First-principles data

At the r2SCAN+U level, CaMnO(SeO3) (space group R-3) shows a density of 3.70 g/cc and an E_hull (compound itself excluded from the hull) of 85 meV/atom.

At the r2SCAN meta-GGA level, LuMn4Si3 (space group Cmcm) (remark: the magnetic order is undecided) shows a site magnetic moment (max.) of 2.99 μB, a net magnetization of 1.06 T, an absolute spin polarisation at the Fermi level of 11 % and a FM stabilisation energy against the most favourable competing order of 3 meV per magnetic atom.

At the r2SCAN+rVV10 level, CaCrSb (space group Pnma) shows a ΔHf of -0.67 eV/atom.

According to r2SCAN meta-GGA, BaV2Sb2 (space group I4/mmm) has a density of 5.71 g/cc, an E_hull (compound itself excluded from the hull) of 117 meV/atom, an E_coh of 3.84 eV/atom and a DOS at the Fermi level of 0.48 per eV per atom.